DFT results

Q: What does PBEsol give for LiNbO3-type SnZnO₃ (#161) (uniaxially strained by +0.75% along [0001]) (remark: doubtful)?
A: The static εr is 16.7.

Q: What does r²SCAN give for Ti5TaAl2C4 (P3m1)?
A: The atomic volume is 12.7 A^3/atom.

Task: estimate the PET-OMAD-S (machine-learned potential) result for In₂B₂AsP₃ (#156).
Answer: lowest Γ-point phonon frequency excluding acoustic modes (imaginary reported as negative) -33.15 cm⁻¹

Task: estimate the HSE06 result for CaGeF6 (Fm-3m) (at 4 GPa).
Answer: theoretical Eg^dir 9.131 eV